DFT results

crystal & symmetry & functional & result \\
\hline
PbB₂S₄ & Cccm, orthorhombic & r²SCAN & electron effective mass along c 0.63 m₀; electron effective mass along [100] 1.2 m₀; electron effective mass along b 2.1 m₀ \\
TlGaZrCl6 & P-31c & r2SCAN+rVV10 & mn* parallel to the (001) plane 6.3 m₀; electron effective mass along c 2.6 m₀ \\